Calculated properties

When CdZn3Se4 (Pm) is calculated with r2SCAN, the average distance from the Cd site to its 4 nearest neighbors is 2.619 Å.
When BiCd<sub>3</sub>I<sub>3</sub> (Pm, monoclinic) is calculated with PBEsol, the average distance from the Cd site to its 4 nearest neighbors is 2.878 Å.
We ran HSE06 on Cd<sub>2</sub>SSe<sub>3</sub>TeZn<sub>3</sub> (Cm, monoclinic) and found that its average distance from the Cd site to its 4 nearest neighbors is 2.669 Å.